Computed values

Within r²SCAN, a two-dimensional (2D) nanosheet of GaInSSe (uniaxial ΔL/L$_{0}$ = +4.8% along the in-plane direction orthogonal to a shortest lattice vector) is found to have a computed direct band gap of 1.527 eV.
rhombohedral Co$_{3}$Li$_{2}$NiO$_{8}$ [R3m] (at 1.5 GPa) was studied in MACE-MPA-0 (machine-learned potential), where its volume per atom equals 9.4 Å^3/atom.
orthorhombic Ba$_{2}$O$_{9}$SrTi$_{3}$ [Amm2] (+0.8% equibiaxial strain in (001)) was studied in GGA-PBEsol, where its volume per atom equals 12.5 Å^3/atom.
Within vdW-DF-cx, tetragonal HgPbSe$_{2}$ [P4mm] (at 2 GPa) (remark: doubtful) is found to have a N(E) within ~0.2 eV of E$_{F}$ of 0.236 states/eV per atom and an average electron speed at the Fermi level of 6.781 10⁵ m/s.